DFT results

Crystal  Case  Theory  Remark  Result
amorphous InGaZnO4 (a-InGaZnO4)  O atom (neighbours Ga at 1.81 Å (which has 4 O), Ga at 1.94 Å (5 O), In at 2.07 Å (5 O)), defect-free, quenched sample 6, 1 eV broadening, energy scale calibrated to ZnO's measured peak  r2SCAN with half a core hole  not checked against measurements; a learned potential made the glass  σ_peak (O K-edge absorption, 1st of 4 peaks) 0.98 Mb; O K-edge absorption cross section at the 2nd of 4 peaks 0.84 Mb; σ_peak (O K-edge XAS, peak 3 of 4) 0.92 Mb; O K-edge XAS intensity at the top of peak 4 of 4 (as a cross section) 0.72 Mb
amorphous indium gallium zinc oxide with an atomic ratio of In:Ga:Zn = 3:1:1  O atom (neighbours Ga at 1.84 Å (which has 4 O), Zn at 1.97 Å (4 O), In at 2.21 Å (6 O)), defect-free, quenched sample 3, 1 eV broadening, energy scale calibrated to ZnO's measured peak  r2SCAN with a full core hole  not checked against measurements; a learned potential made the glass  σ_peak (O K-edge absorption, 1st of 4 peaks) 1.01 Mb; O K-edge absorption cross section at the 2nd of 4 peaks 0.75 Mb; σ_peak (O K-edge XAS, peak 3 of 4) 0.73 Mb; O K-edge XAS intensity at the top of peak 4 of 4 (as a cross section) 0.63 Mb
amorphous indium gallium zinc oxide with an atomic ratio of In:Ga:Zn = 4:2:3  O atom (neighbours Zn at 1.99 Å (which has 4 O), In at 2.20 Å (5 O), In at 2.21 Å (6 O), In at 2.28 Å (6 O)), defect-free, quenched sample 4, 1 eV broadening, energy scale calibrated to ZnO's measured peak  LAK with a full core hole on r2SCAN geometries  not checked against measurements; a learned potential made the glass  σ_peak (O K-edge absorption, 1st of 3 peaks) 0.88 Mb; O K-edge absorption cross section at the 2nd of 3 peaks 1.02 Mb; σ_peak (O K-edge XAS, peak 3 of 3) 0.52 Mb
amorphous indium gallium zinc oxide with an atomic ratio of In:Ga:Zn = 4:1:1  O atom (neighbours Ga at 1.90 Å (which has 5 O), In at 2.01 Å (5 O), In at 2.07 Å (6 O)), defect-free, quenched sample 3, 1 eV broadening, energy scale calibrated to ZnO's measured peak  r2SCAN with a full core hole  not checked against measurements; a learned potential made the glass  σ_peak (O K-edge absorption, 1st of 2 peaks) 1.08 Mb; O K-edge absorption cross section at the 2nd of 2 peaks 0.69 Mb
amorphous ternary oxide containing indium and zinc in a mole ratio of 1 to 1  O atom (neighbours Zn at 1.92 Å (which has 4 O), Zn at 1.92 Å (4 O), In at 2.24 Å (5 O), In at 2.44 Å (6 O)), defect-free, quenched sample 2, 1 eV broadening, energy scale calibrated to ZnO's measured peak  LAK with a full core hole on r2SCAN geometries  not checked against measurements; a learned potential made the glass  σ_peak (O K-edge absorption, 1st of 3 peaks) 0.94 Mb; O K-edge absorption cross section at the 2nd of 3 peaks 0.97 Mb; σ_peak (O K-edge XAS, peak 3 of 3) 0.44 Mb
amorphous indium gallium zinc oxide with an atomic ratio of In:Ga:Zn = 1:2:1  O atom (neighbours Ga at 1.81 Å (which has 4 O), Ga at 1.92 Å (5 O), In at 2.19 Å (6 O); 1.67 Å from the defect) at an O vacancy (charge +2; the missing O was bonded to 3 Ga; nearest metals Ga at 2.0 Å, Ga at 2.1 Å, Ga at 2.2 Å, Zn at 2.7 Å and Zn at 3.1 Å), 1 eV broadening, energy scale calibrated to ZnO's measured peak  r2SCAN with half a core hole  not checked against measurements; a learned potential made the glass  σ_peak (O K-edge absorption, 1st of 4 peaks) 1.27 Mb; O K-edge absorption cross section at the 2nd of 4 peaks 0.77 Mb; σ_peak (O K-edge XAS, peak 3 of 4) 0.68 Mb; O K-edge XAS intensity at the top of peak 4 of 4 (as a cross section) 0.45 Mb
amorphous Ga2O3 (a-Ga2O3)  O atom (neighbours Ga at 1.81 Å (which has 5 O), Ga at 1.90 Å (6 O), Ga at 2.23 Å (5 O)), defect-free, quenched sample 3, 1 eV broadening, energy scale calibrated to ZnO's measured peak  r2SCAN with half a core hole  not checked against measurements; a learned potential made the glass  σ_peak (O K-edge absorption, 1st of 4 peaks) 0.90 Mb; O K-edge absorption cross section at the 2nd of 4 peaks 0.81 Mb; σ_peak (O K-edge XAS, peak 3 of 4) 1.12 Mb; O K-edge XAS intensity at the top of peak 4 of 4 (as a cross section) 0.94 Mb
amorphous indium gallium zinc oxide with an atomic ratio of In:Ga:Zn = 1:3:2  O atom (neighbours Ga at 1.81 Å (which has 4 O), Zn at 1.96 Å (4 O), In at 2.11 Å (5 O)), defect-free, quenched sample 2, 1 eV broadening, energy scale calibrated to ZnO's measured peak  LAK with a full core hole on r2SCAN geometries  not checked against measurements; a learned potential made the glass  σ_peak (O K-edge absorption, 1st of 3 peaks) 0.74 Mb; O K-edge absorption cross section at the 2nd of 3 peaks 0.80 Mb; σ_peak (O K-edge XAS, peak 3 of 3) 0.92 Mb
amorphous indium gallium zinc oxide with an atomic ratio of In:Ga:Zn = 5:1:6  O atom (neighbours Ga at 1.89 Å (which has 4 O), Zn at 2.04 Å (4 O), In at 2.13 Å (6 O), In at 2.44 Å (6 O)), defect-free, quenched sample 1, 1 eV broadening, energy scale calibrated to ZnO's measured peak  r2SCAN with a full core hole  not checked against measurements; a learned potential made the glass  σ_peak (O K-edge absorption, 1st of 3 peaks) 1.04 Mb; O K-edge absorption cross section at the 2nd of 3 peaks 0.92 Mb; σ_peak (O K-edge XAS, peak 3 of 3) 0.37 Mb
amorphous ternary oxide containing indium and gallium in a mole ratio of 3 to 1  O atom (neighbours Ga at 1.79 Å (which has 4 O), In at 2.08 Å (5 O), In at 2.12 Å (6 O)), defect-free, quenched sample 2, 1 eV broadening, energy scale calibrated to ZnO's measured peak  r2SCAN with half a core hole  not checked against measurements; a learned potential made the glass  σ_peak (O K-edge absorption, 1st of 2 peaks) 1.07 Mb; O K-edge absorption cross section at the 2nd of 2 peaks 0.95 Mb
amorphous indium gallium zinc oxide with an atomic ratio of In:Ga:Zn = 2:1:1  O atom (neighbours Ga at 1.82 Å (which has 4 O), Zn at 1.88 Å (4 O), Zn at 2.01 Å (4 O), Ga at 2.22 Å (5 O); 3.53 Å from the defect) at an O vacancy (charge +2; the missing O was bonded to 2 In and 2 Zn; nearest metals Zn at 1.8 Å, Zn at 2.1 Å, In at 2.3 Å, In at 2.7 Å and Ga at 3.3 Å), 1 eV broadening, energy scale calibrated to ZnO's measured peak  r2SCAN with half a core hole  not checked against measurements; a learned potential made the glass; includes a lasting rearrangement of the glass  σ_peak (O K-edge absorption, 1st of 3 peaks) 1.02 Mb; O K-edge absorption cross section at the 2nd of 3 peaks 1.15 Mb; σ_peak (O K-edge XAS, peak 3 of 3) 0.51 Mb
amorphous indium gallium zinc oxide with an atomic ratio of In:Ga:Zn = 10:1:1  O atom (neighbours Ga at 1.92 Å (which has 5 O), In at 2.12 Å (5 O), In at 2.22 Å (5 O), In at 2.43 Å (6 O)), defect-free, quenched sample 2, 1 eV broadening, energy scale calibrated to ZnO's measured peak  LAK with a full core hole on r2SCAN geometries  not checked against measurements; a learned potential made the glass  σ_peak (O K-edge absorption, 1st of 2 peaks) 0.93 Mb; O K-edge absorption cross section at the 2nd of 2 peaks 0.75 Mb